Calculations on the reaction C5H5* → C5H4* + H* (ligand's decomposition on a metal; following CpH → C5H5* + H) on uncovered Pt(111) surface (in-plane supercell area 1.07 nm²) with transition-state theory on r2SCAN+rVV10 (remark: its electronic state is in doubt) yield a log10 of the rate coefficient for crossing the barrier, in s⁻¹, at 100 °C of -3.4, a log10 of the rate coefficient for crossing the barrier, in s⁻¹, at 200 °C of 0.3, a log10 of the rate coefficient for crossing the barrier, in s⁻¹, at 300 °C of 2.8 and a log10 of the rate coefficient for crossing the barrier, in s⁻¹, at 400 °C of 4.5.

Calculations on a substitutional Cl impurity at the O site adjacent to a substitutional Al impurity at the Zr site (Cl_O–Al_Zr) in monoclinic zirconia (charge -1, spin 1/2, on the O site with 3 Zr at a mean 2.09 Å, about C1 symmetry, nucleus: Zr with 7 O at 2.07 to 2.27 Å, 3.19 Å from the atom with the most spin) with r2SCAN on HSE06 geometries (remark: hardly checked against measurements for such a metal; much of the isotropic part may be the PAW potential's error; the isotropic part is numerically unsure by about 3 MHz; the orbital term is left out, and may be large; the isotropic part lacks core polarization; in a test radical the isotropic part was over 25% off the all-electron value) yield a ⁹¹Zr Fermi contact term A_iso of 28.3 MHz.

With RPBE on rescaled r2SCAN geometries, we obtain for a self-supporting film (orientation (101), thickness 3.09 nm) of Os₂Al₃ intermetallic (space group #139) (51-layer slab, Al-terminated on both sides, outermost Al–Al interlayer spacing 0.59 Å before relaxation) (remark: not checked against measurements) an excess energy with respect to bulk at 0 K with metallic aluminum as the reference for surplus atoms of 0.088 eV/atom and a surface energy per nominal area at 0 K (excess atoms referenced to Al metal) of 1.57 J m⁻².

Calculations on the Si impurity in a Σ3(110) twist boundary of BCC W (solute in place of W, solute density per area 2.35 nm⁻²) with r2SCAN meta-GGA yield a smallest distance between an silicon atom and any tungsten atom of 2.64 Å, a net Bader charge of the Si solute atom of -0.45 e and a Δδn (normal expansion, relative to clean GB) of -0.06 Å.

Calculations on a bilayer of α-In2Se3-type In2Te3 (fourfold side down) on α-In2Se3-type In2Te3 (fourfold side up) in AcBbA CbBaC stacking (sites lettered from the bottom, anions in capitals) with rev-vdW-DF2 (remark: not checked against measurements; rough, as the fitted sliding curve is poor) yield an interlayer shear mode (SM) frequency for rigid layers of 12.7 1/cm.

With HSE06 ΔSCF on r2SCAN geometries, we obtain for an O atom (neighbours Ga at 1.87 Å (which has 4 O), Ga at 2.12 Å (5 O), In at 2.16 Å (4 O), In at 2.38 Å (5 O); 2.46 Å from the defect) at interstitial H (charge -1; as H on metal; nearest metals In at 1.9 Å, In at 2.0 Å, Ga at 2.7 Å, In at 3.2 Å and In at 3.2 Å) in amorphous indium-gallium oxide (3:1 In:Ga) (remark: not checked against measurements; a learned potential made the glass; usually not the lowest form at this charge; includes a lasting rearrangement of the glass; without the cell's charged background, about 0.2 eV higher per unit of positive charge) an O 1s core-level binding energy shift relative to the O average in the defect-free film of 0.21 eV.

Calculations on an O atom (bonded to 3 Ga; 2.84 Å from the defect) at an O vacancy holding one H (charge -1; as H on metal; the missing O was bonded to 2 In and 2 Ga; nearest metals In at 1.6 Å, In at 2.1 Å, Ga at 2.2 Å, Ga at 2.3 Å and Zn at 3.4 Å) in amorphous InGaZnO_x (In/Ga/Zn molar ratio 2/3/1) with LAK on r2SCAN geometries (remark: such values missed their lab check; a learned potential made the glass; metals trap two of the electrons, and in HSE06 such forms are almost never as stable as charge +1) yield a C_Q(¹⁷O) of 5.29 MHz.

With HSE06 ΔSCF on r2SCAN+rVV10 geometries, we obtain for a C atom (in C2H4; bonded to 2 H and C, and to C of the surface) of reacted C2H4 (turned into C3H7 (with CH3 from the slab, on Si)) on (111) face of silicon in which each topmost atom carries one CH₃ (coverage = 0.87/nm2) (remark: other products may be lower) a C 1s binding energy (referenced to the vacuum level of the adsorbate-free surface, calibrated to one measured line) of 288.96 eV.

With BEEF-vdW + harmonic transition-state theory on rescaled rev-vdW-DF2 geometries and vibrations, we obtain for N migration (inward) at NiSi₂(111) (Si termination) (N coverage 5.9 nm⁻² (3 per cell), least strongly bound atom, lowest-energy adsorption site → lowest-energy subsurface site (depth ≤ 2.58 Å), others stay on the surface) (remark: not checked against measurements; the layer reconstructs the surface, and other reconstructions may be lower; a whole plane shifted sideways, so it may depend on the slab's size; the saddle leads to a state with a displaced host atom) a rate constant at 200 °C expressed as log₁₀(k/s⁻¹) of -1.2, a rate constant at 300 °C expressed as log₁₀(k/s⁻¹) of 1.3 and a rate constant at 400 °C expressed as log₁₀(k/s⁻¹) of 3.0.

Calculations on GaAlAs₂ (P-4m2) containing 1.4×10²¹ Te atoms/cm³ in place of 6.25% of the As atoms (ordered alloy, periodically repeated neutral dopants, lattice constants fixed at the undoped r2SCAN values, no SOC) with r2SCAN meta-GGA (remark: the same calculation in HSE06 missed its lab check; the sampled k-points may miss some valleys) yield an optical gap widening in a charged cell of the undoped host with as many extra electrons and a uniform positive background of 0.495 eV, an electron optical effective mass (undoped host, same electron concentration, jellium background) of 0.365 m₀ and an unscreened plasma frequency of the undoped host with the same number of electrons in a jellium background of 2.27 eV.

With RPBE//r2SCAN+rVV10, we obtain for the reaction Pb(HCOO)* + F* → Pb vacancy + PbF(HCOO)(g) at a top Pb atom (originally bonded to 7 F) on β-phase PbF₂(111) (1.35 nm² slab cell) (remark: not checked against measurements; may include a rearrangement of the surface; the vacancy's form may be peculiar to r2SCAN+rVV10) an E_des of the etch product of 1.47 eV.

With r2SCAN molecular dynamics, we obtain for one impact of a neutral 50 eV Ar atom on β-Si3N4(0001) with 6.0 NH2 and 6.0 NH per nm², after 4.0 exchanges per nm² of NH2 for F (incident along the normal, aimed at a point 0.1 Å from the highest Si atom, on a line that passes 0.54 Å from H 0.8 Å above the top and 0.95 Å from N at the top, slab at 0 K, depths below the host's highest atom, negative above it) (remark: one trajectory, not a mean) a projectile kinetic energy Ek at time 0.8 fs of 50.01 eV, a projectile kinetic energy Ek at time 5 fs of 49.95 eV, a projectile kinetic energy Ek at time 9.2 fs of 49.19 eV, a projectile kinetic energy Ek at time 13.4 fs of 44.57 eV, a projectile kinetic energy Ek at time 18 fs of 34.33 eV and a projectile kinetic energy Ek at time 23.3 fs of 25.65 eV.

With ωB97M-V/SMD//B3LYP-D4, we obtain for the formation of SiF(OH)₂(GeH₃) and GeH₄ from H₂O and SiF(OH)(GeH₃)₂ in aqueous solution (in pure water, 1 M undissociated molecules, continuum solvation only) (remark: checked against only a few measurements) a G(products) − G(reactants) at 25 °C of -112.3 kJ/mol and an electronic reaction energy of -95.5 kJ/mol.

Calculations on AlN with dual cation substitution by Ca (16.7%) and Hf (16.7%) in the layered-hexagonal (h-BN-type) phase, layers held planar (epitaxially strained to the (0001) plane of the wurtzite phase at +2% biaxial strain, single Al₃₂Ca₈Hf₈N₄₈ SQS) with DFT-LDA (remark: not checked against measurements) yield a film energy relative to the wurtzite-type film of 155.9 meV per formula unit.

Calculations on the band of the Si-O stretch of OH bonded to Si (mixed with the bend of OH bonded to Si; motion of the slab's own bonds; 6 modes per cell) at the reacting site before the step O-H* + SiMe3(OEt) → O-SiMe2(OEt)* + CH4 on α-cristobalite SiO₂(101) surface with 4.9 single silanol groups per nm² (1.6 nm² per periodic cell) with DFT (PBEsol) yield a ⟨d⟩ of the stretching bonds of 1.641 Å.

With harmonic transition-state theory on optB88-vdW//rev-vdW-DF2, we obtain for the reaction NH* → H* + N* on Al-terminated Ni2Al3(10-11) (remark: the same calculation in rev-vdW-DF2 missed its lab check on barriers) a log10 kf(200 °C) in s⁻¹ of 0.0, a log10 kf(300 °C) in s⁻¹ of 2.3, a log10 kf(400 °C) in s⁻¹ of 4.0 and a log10 of the backward rate constant in site⁻¹ s⁻¹ at 300 °C and unit coverages of -3.5.

With r2SCAN+rVV10, we obtain for Be/Ge co-doped rocksalt GaN with 8.33% Be and 8.33% Ge on the cation sites (zero stress, one Ga₄₀Be₄Ge₄N₄₈ special quasirandom structure (SQS)) (remark: not checked against measurements) a cell parameter a of 4.200 Å.

Calculations on an Au interstitial (Auᵢ) in Ti₃SiC₂ (titanium silicon carbide) (space group #194) with r2SCAN meta-GGA yield a net Bader charge of gold of -1.70 e, a μ(Au) of 0 μ_B, a defect relaxation volume of 16.2 Å3, a closest Au-Si contact of 2.32 Å and a closest Au-Ti contact of 2.55 Å.

With HSE06 + transition-state theory with r2SCAN prefactors, we obtain for an O vacancy holding one H in amorphous In-Sn-Zn oxide (In:Sn:Zn = 1:1:1) (mean over sites) (remark: a learned potential made the glass; not checked against measurements; in r2SCAN it would probably ionise first at some sites) a lg(k/s⁻¹) for the lowest-barrier H jump from metal to metal at 100 °C in charge state +1 of -13.9, a lg(k/s⁻¹) for the lowest-barrier H jump from metal to metal at 250 °C in charge state +1 of -6.1 and a lg(k/s⁻¹) for the lowest-barrier H jump from metal to metal at 400 °C in charge state +1 of -1.7.

Calculations on the gas-phase silylation Pt(CH3)3Cp + SiH4 → Pt(SiH3)(CH3)2Cp + CH4 with PW6B95-D3(BJ)//ωB97X-D3(BJ) (remark: not checked against measurements; part of the path wasn't followed, so the barrier may be higher; a lower saddle may exist; one step's saddle wasn't found in DFT) yield a H(TS) − ΣH(isolated starting reactants) at 298 K for step 1 of 2 on the singlet path of 137.6 kJ/mol.

Calculations on SiHCl3 adsorbed on Si-terminated tetragonal MoSi2(112) precovered with 19.4 Mo per nm² (1.24 nm² cell) with RPBE//rev-vdW-DF2 (remark: the same calculation in rev-vdW-DF2 missed its lab check on clean surfaces; an adsorbed state may be short-lived; it may split as it lands) yield an adsorbate binding energy (negative = attractive) of -0.20 eV.

Calculations on a Si vacancy (charge -1; spin moment 1 μB; 2.1 Å into the Si from the interface; nearest its centre are Si at 0.8 Å, Si at 2.1 Å and O at 2.2 Å) in a stack of SiO₂ on Si(001) with in-plane εxx = εyy = +1.5% (tensile) with PBEsol on HSE06 geometries (remark: atoms' shifts narrowly missed their lab check; one small model of the interface; atoms move off their sites) yield a defect-induced initial-state Si 2p CLS of a single atom at 0.8 Å from the centre of the defect of 0.06 eV, a defect-induced initial-state Si 2p CLS of a single atom at 2.1 Å from the centre of the defect of -0.69 eV, a defect-induced initial-state O 1s CLS of a single atom at 2.2 Å from the centre of the defect of -0.76 eV, a defect-induced initial-state Si 2p CLS of a single atom at 2.2 Å from the centre of the defect of -0.52 eV, a defect-induced initial-state O 1s CLS of a single atom at 2.4 Å from the centre of the defect of -0.90 eV and a defect-induced initial-state Si 2p CLS of a single atom at 2.5 Å from the centre of the defect of -0.68 eV.

With LAK ΔSCF on r2SCAN geometries, we obtain for the metal atom (of those within 4 Å) whose 1s level changes most at an O vacancy (charge +2) in amorphous InGaZnO_x (In/Ga/Zn molar ratio 1/2/1) (remark: not checked against measurements; a learned potential made the glass; without the cell's charged background, about 0.2 eV higher per unit of positive charge; some sites include a lasting rearrangement of the glass) a Zn 2p core-level shift (CLS) averaged over 12 Zn sites and referenced to the mean Zn binding energy in the defect-free film of 0.68 eV, a lowest shift in Zn 2p core-electron binding energy (ΔCEBE) among 12 zinc sites, measured from the zinc mean in the defect-free film of -0.26 eV, a maximum ΔEB(Zn 2p) over 12 Zn-occupied sites, referenced to the mean for Zn in the defect-free film of 1.10 eV, a Zn 2p core-level shift (CLS) averaged over the 6 sites with 3 O as bonded neighbours and referenced to the mean Zn binding energy in the defect-free film of 0.81 eV and a Zn 2p core-level shift (CLS) averaged over the 6 sites with 4 O as bonded neighbours and referenced to the mean Zn binding energy in the defect-free film of 0.55 eV.

With optB86b-vdW on r2SCAN geometries, we obtain for vacancy-mediated Zr diffusion in TaB₂ (tantalum diboride) (space group #191) (Ta-site substitutional–vacancy pair, vacancy also on the Ta site) (remark: not checked against measurements; activation energies built on it missed their lab check) a migration barrier within the (001) plane of 6.24 eV, an upper bound on the migration barrier for three-dimensional diffusion of 9.18 eV and a peak energy of the highest impurity–vacancy exchange step, measured from the most strongly bound impurity–vacancy pair of 6.24 eV.

Calculations on a substitutional vanadium impurity at the Ti site in tetragonal strontium titanate (charge -1, spin 1, about C1 symmetry, nucleus: O with 1 Ti at 1.92 Å, 1 V at 1.97 Å and 3 Sr at 2.66 to 2.84 Å, 1.97 Å from the atom with the most spin) with r2SCAN on HSE06 geometries (remark: some of the distortion may be the host's own; in a test radical the isotropic part was over 25% off the all-electron value) yield an isotropic ¹⁷O HFCC of 2.62 MHz and a ¹⁷O dipolar hyperfine coupling T (A∥ = a_iso + 2T) of -1.26 MHz.

With harmonic transition-state theory on optB88-vdW//rev-vdW-DF2, we obtain for the reaction SiH2I2* → SiH2I* + I* on Si-terminated IrSi(011) (axes b < a < c) precovered with 4.4 PF3 per nm² (slab cell with a surface area of 1.57 nm²) (remark: the same calculation in rev-vdW-DF2 missed its lab check on clean surfaces' barriers; an adsorbed state may be short-lived) a log10 of the backward rate constant in site⁻¹ s⁻¹ at 300 °C and unit coverages of -1.4.

With r2SCAN+rVV10//rev-vdW-DF2, we obtain for the reaction cyclo[CCHCHCHCHCH]* → cyclo[CCCHCHCHCH]* + H* on Si/Ti-terminated C54-TiSi2(131) (axes a < b < c) (remark: not checked against measurements) a reaction energy relative to isolated adsorbed species, without coadsorbate interactions of 0.16 eV.

Calculations on the ligand transfer F* + CF3COOH → CF3COO* + HF, which hands CF3COO to a top Hf atom (originally bonded to 5 F and 3 O) on fluorinated monoclinic HfO₂(1̄11) surface at a F coverage of 18.3 nm⁻² (1.31 nm² slab cell) with r2SCAN+rVV10 (remark: not checked against measurements; the starting site has a lower form; the surface is metastable, as it has a lower form) yield an initial-state adsorption energy E_ads (negative values indicate binding) of -1.24 eV.

With r2SCAN+rVV10//rev-vdW-DF2, we obtain for the reaction Ru(hfac)2(CO)2(g) + 6 (CH3)2NNH2(g) → Ru(s) + 6 CH3NCH2(g) + 6 HCN(g) + 6 CO(g) + H2(g) + 12 HF(g) (hfac: hexafluoroacetylacetonate) (remark: this method missed its lab check, putting depositions too far uphill) a ΔE_rxn (electronic) of 13.35 eV, a Gibbs free energy of reaction at 200 °C and 1 bar partial pressure of each gas of -7.04 eV, a Gibbs free energy of reaction at 300 °C and 1 bar partial pressure of each gas of -10.82 eV and a Gibbs free energy of reaction at 400 °C and 1 bar partial pressure of each gas of -14.60 eV.

Calculations on Si–Ge oxidation by HO₂⁻(aq) in SiGe modeled as the Si(GeH₃)(OH)₂-GeH₃ cluster (2 extra explicit H2O, [etchant] = 1 M, multistep oxidation pathway) with ωB97M-V/SMD//B3LYP-D4 (remark: this method missed its lab check; no saddle was found, so a constrained structure stands in for it) yield an electronic energy of the first transition state (Si-O bond formation) relative to the separated reactants of -40.4 kJ/mol.

With r2SCAN+rVV10, we obtain for the band of the C-C stretch of CH bonded to two C and Ru (the higher in wavenumber of 2 such; 2 modes per cell) at the reacting site after the step RuCp2 → Ru(C5H5)* + C5H5* on Ir(111) (clean) (1.0 nm² per periodic cell) (remark: such values missed their lab check in r2SCAN+rVV10; the product may have lower forms) an intensity-weighted mean harmonic frequency of 1372 1/cm and a harmonic frequency of the deuterated isotopologue (D replacing H) of 1339 1/cm.

With r2SCAN meta-GGA, we obtain for a Pt interstitial (Ptᵢ) in HfSiO₄ (hafnium silicate) (space group #141) (at the energy minimum of the migration path) (remark: not checked against measurements) a relaxation volume at charge +2, Fermi level at the top of the valence band of 12.7 Å3 and a defect relaxation volume in charge state +2 at EF = E_CBM of 20.6 Å3.